Computed values

We ran r2SCAN ΔSCF on r2SCAN+rVV10 geometries on a Si atom (bonded to 4 O, and to Mo of the surface) of intact adsorbed Si(OEt)4 on bare Mo(110) (coverage 0.89 per nm²) (remark: its lab check passed, but had no case like this; partly dissociated, with a bond stretched by over 18%) and found that its binding energy of the Si 2p3/2 photoemission line (zero at the Fermi level, calibrated using one measured line) is 101.57 eV.

We ran transition-state theory on r2SCAN-D4//PBE0-D3(BJ) with Lindemann falloff on the gas-phase reaction AlH2(acac) → AlH(CH3C(O)CHC(CH2)O) + H2 (acac: acetylacetonate) (remark: the same calculation in ωB97M-V missed its lab check on main-group rates) and found that its log10 of the rate constant in s⁻¹ at 300 °C in 100 Pa of N2 is -4.0.

When a surface Ga atom (bonded to 3 O, and to N of the adsorbate; 1.1 Å below the adsorbate-free surface's top heavy atom) beside intact adsorbed SiH(NMe2)3 on bare a-InGaZnO4 surface (adsorption density 0.86 nm⁻²) is calculated with r2SCAN+rVV10 (remark: one small patch, and a learned potential made the glass; at best metastable, as a reacted form is lower; a bond of the surface opens), the length of the shortest gallium–oxygen bond is 1.78 Å, the longest Ga–O bond is 1.97 Å and the surface–adsorbate Ga–N bond length is 1.94 Å.

We ran r2SCAN+rVV10 on Y/H co-substituted tetragonal Hf0.5Zr0.5O2 of space group P42/nmc, with Y on 3.12% of cation sites and H on 1.56% of anion sites (σ = 0, single SQS configuration, Zr16Hf15YO63H) and found that its CN_eff(O) is 3.3, its average length of bonds to O is 2.150 Å, its CN_eff(H) is 2.8 and its average length of bonds to H is 2.153 Å.

We ran HSE06-D3//r2SCAN+rVV10 on SH adsorbate on the (101) surface of α-cristobalite SiO2 with a single silanol coverage of 4.9 per nm² (molecular adsorption, coverage 0.61 nm⁻²) (remark: the same calculation in r2SCAN+rVV10 missed its lab check) and found that its E_slab+ads − E_slab − E_ads,free is -0.44 eV.

We ran r2SCAN meta-GGA on one impact of a neutral 35 eV Ar atom on Cl-terminated Si(100)-(2×1) (one Cl per dimer atom) (incident along the normal, on a line that passes 1.91 Å from Si 1.2 Å below the top and 0.14 Å from Si 2.5 Å below the top, slab at 0 K, at the moment of the greatest force on the projectile) (remark: not checked against measurements; one trajectory, not a mean) and found that its E_pot relative to the resting slab plus the isolated projectile is 18.18 eV.

When an oxygen divacancy in sinoite (Si2N2O) (most favourable atomic arrangement for each defect charge) is calculated with r2SCAN meta-GGA (remark: not checked against measurements), the defect relaxation volume in charge state +2 at EF = E_VBM is -7.1 Å^3, the relaxation volume in charge state +2 with the Fermi level at the conduction band minimum is 14.2 Å^3, the strain derivative of the defect formation energy, dE_f/dε, for biaxial tension in the (001) plane, q = +2, EF at the VBM is 215 meV/% and the strain sensitivity of the charged-state formation energy at the VBM, q = +2, uniaxial tensile stress along [100], signed per unit tensile strain is 235 meV/%.

When gaseous SnClI3 (name: chlorotriiodotin) is calculated with ωB97M-V//ωB97X-D3(BJ), the I 5p contribution to the orbital occupied by the extra electron at the optimized anion geometry is 57 %, the Sn 5s contribution to the orbital occupied by the extra electron at the optimized anion geometry is 31 %, the Cl 3p contribution to the orbital occupied by the extra electron at the optimized anion geometry is 4 % and the rms radius of the added electron's orbital at the anion equilibrium geometry is 2.9 Å.

When the intrinsic stacking fault on (111) in ZnS (No. 216) is calculated with PBEsol on r2SCAN geometries (remark: the same calculation in r2SCAN missed its lab check), the fault energy per unit area is 12.8 mJ/m².

When the reaction N-H* + Ru(PhEt)(Et-chd) → N-Ru(Et-chd)(PhEt·H)* (Ru(PhEt)(Et-chd) = (1-ethyl-1,4-cyclohexadiene)(ethylbenzene)ruthenium) on a-Si3N4 with 4.3 NH2/nm² and 4.3 NH/nm² (1.16 nm² slab cell, gas phase at 10 Pa) is calculated with transition-state theory on r2SCAN+rVV10 (remark: this method missed its lab check on sticking probabilities; a lower path may exist; crowded by its periodic images; its edge-sharing tetrahedra may be unusually reactive; one patch of a glass that a learned potential made; the adsorbed and transition states count from slightly different forms of the surface; the product can fall back, so it assumes a further step that takes 1 s; the reference surface relaxed to a lower form; the slab has a lower form; with estimated vibrations), the base-10 logarithm of the per-site net rate in s⁻¹ at 150 °C, assuming no competing reactions is -17.8, the base-10 logarithm of the per-site net rate in s⁻¹ at 250 °C, assuming no competing reactions is -17.4, the base-10 logarithm of the per-site net rate in s⁻¹ at 350 °C, assuming no competing reactions is -17.1 and the base-10 logarithm of the per-site net rate in s⁻¹ at 450 °C, assuming no competing reactions is -16.9.

We ran rev-vdW-DF2 on the surface reaction CH3C_ads → CH2C_ads + H_ads on single-crystal Ir(211) (remark: not checked against measurements) and found that its ΔE_rxn (species adsorbed separately) is -0.16 eV.

We ran HSE06 hybrid DFT on a Ge dangling bond (backed by three Ge) near the interface of HfO2 on Ge(001) (0.7 Å into the Ge from interface 2, the lower (001) face of Ge against HfO2, total charge +1, reaction: Ge-H + H on an anion → bare Ge + H2) (remark: one path at one site in one model; the H2 is bound to the site; a doubtful saddle; no saddle lies above both ends; not checked against measurements) and found that its E(TS) w.r.t. isolated neutral DB + gas-phase H2 + hole at E_VBM(Ge) is 0.24 eV.